| crystal | space group | system | functional | remark | result | lab value |
|---|---|---|---|---|---|---|
| Na<sub>6</sub>SrF<sub>8</sub> | R-3, rhombohedral | - | PBEsol | - | K<sub>0</sub> 44 GPa | - |
| cesium lead bromide (CsPbBr<sub>3</sub>) | Cmcm, orthorhombic | (010) in-plane biaxial strain of +1.2% | r2SCAN | without LO-TO splitting | maximum zone-center phonon frequency (no LO-TO splitting) 140 cm-1 | - |
| CuGdO<sub>2</sub> | P6<sub>3</sub>/mmc, hexagonal | (0001) in-plane biaxial strain of -1% | r2SCAN | - | net magnetization 1.75 μB/atom | - |
| In<sub>2</sub>Y<sub>2</sub>Se<sub>5</sub>S | Cm, monoclinic | uniaxial strain ε = -4.5% along [001] | r²SCAN+D3(BJ) | - | unit-cell edge length a 20.21 angstrom; cell length b 4.206 angstrom; unit cell dimension c 6.806 angstrom; ρ 5.007 g/cm³; avg. NN distance r<sub>NN</sub> 2.619 angstrom; shortest Se–X distance (X in the first shell) 2.530 angstrom | - |
| Al<sub>2</sub>BN<sub>2</sub>P | Imm2, orthorhombic | - | PBEsol | - | average volume per atom 11.1 Å³ per atom | - |
| MnSr<sub>2</sub>O<sub>2</sub>Cl<sub>2</sub> | I4/mmm, tetragonal | - | HSE06 | - | max. atomic spin moment m<sub>s</sub> 4.281 μB | - |
| YCuBaSe<sub>3</sub> | P2<sub>1</sub>/m, monoclinic | - | PET-MAD-S 1.6 (machine-learned potential) | - | E<sub>f</sub> -1.84 eV/atom | - |
| Ge2Zn3O5 | Cm | - | PBEsol | - | E<sub>f</sub> -1.24 eV/atom | - |
| vacancy-ordered double perovskite Cs2SnBr6 | Fm-3m | - | N12 | without LO-TO splitting | maximum zone-center phonon frequency (no LO-TO splitting) 201 cm-1 | highest zone-centre phonon = 222 cm⁻¹ (298 K, nu3 (t1u) mode) |
| GaAuCaSr | R3m, rhombohedral | - | r²SCAN+rVV10 | - | E<sub>f</sub> -0.56 eV/atom | - |
| Ni<sub>2</sub>TaLaGe<sub>2</sub> | P-3m1, trigonal | - | HSE06 | - | computed bandgap energy 0.00 eV | - |
| GaIrS | Pmn2<sub>1</sub>, orthorhombic | - | DD-r²SCANH | - | computed bandgap energy 1.11 eV | - |